According to r2SCAN+rVV10, Ca4BiSbS (space group Cmcm) has a density-of-states mass of conduction electrons of 0.41 m_e, a conduction band effective density of states Nc at 300 K of 6.7e+18 cm^-3, an energy separation between the two lowest conduction bands of 0.05 eV, a mh of 0.39 m_e, a density-of-states mass md* for holes of 0.47 m_e and a valence band effective density of states Nv at 300 K of 8.2e+18 cm^-3.
According to r2SCAN+rVV10, tetragonal AgGa5Se8 (space group P-42m) has a density-of-states mass of conduction electrons of 0.17 m_e, a conduction band effective density of states Nc at 300 K of 1.7e+18 cm^-3, an energy separation between the two lowest conduction bands of 0.69 eV, a mh of 0.98 m_e, a density-of-states mass md* for holes of 3.6 m_e and a valence band effective density of states Nv at 300 K of 1.7e+20 cm^-3.